intermetallic Ru₄IrRhCo₈ [Pm, #6]; DFT-r2SCAN (remark: doubtful: it includes the strain energy of another functional's geometry); energy of mixing ΔE_mix (reference states: Ru₂IrCo₄ and Ru₂RhCo₄, both in space group R3m) -1.828 meV per atom